Calculated properties

At the TPSS level, Rh₂NiTi₃ in P4/mmm, #123 (remark: doubtful: it includes the strain energy of another functional's geometry) shows a ΔE_f of -0.60 eV/atom.